a w-AlN(0001) parallel-plate capacitor (CoSi2(110) plates, shorted, V = 0) (film thickness 8 cation planes, fluorite CoSi2 electrodes strained to the film, sharp interfaces, single domain) was studied in LDA on r2SCAN+rVV10 geometries (remark: not checked against measurements), where its out-of-plane electric field E_film (negative if opposed to the polarization P) equals 5.7 MV/cm. Within LAK on r2SCAN geometries, an In atom (bonded to 7 O; 3.64 Å from the defect) at an O vacancy holding two H (charge 0; as two H on metals; the missing O was bonded to 3 In and 1 Zn; nearest metals In at 2.0 Å, In at 2.2 Å, In at 2.3 Å, Zn at 3.1 Å and Ga at 3.6 Å) in a-InGaZnO (In:Ga:Zn = 2:1:1) (remark: such values missed their lab check, which had only other elements; a learned potential made the glass) is found to have a ¹¹⁵In NQCC (C_Q) of -100 MHz. the RP-type layered perovskite Ca3Hf2O7 ((001) film at +2% biaxial strain, space group Cmc21) was studied in DFT (PBEsol) (remark: not checked against measurements), where its calculated band gap E_g equals 4.3 eV. Within r2SCAN ΔSCF on r2SCAN+rVV10 geometries, a C atom (bonded to 3 C and Ru; one of 2 alike) of intact adsorbed tricarbonyl(2,3-dimethylbutadiene)ruthenium on Ru(0001) slab with an ordered (2×2) overlayer of O adatoms in threefold hcp positions (¼ monolayer) (θ = 0.99 nm⁻²) (remark: not checked against measurements; at best metastable, as a reacted form is lower) is found to have a core-level C 1s binding-energy shift (relative to C bonded to 3 C and Ru in gaseous Ru(dmbd)(CO)3, after adding the adsorbate-free surface's work function) of -0.99 eV, an initial-state part of the C 1s shift (relative to C bonded to 3 C and Ru in gaseous Ru(dmbd)(CO)3, after adding the adsorbate-free surface's work function) of 0.90 eV and a final-state (screening) part of the C 1s shift (relative to C bonded to 3 C and Ru in gaseous Ru(dmbd)(CO)3, after adding the adsorbate-free surface's work function) of -1.89 eV.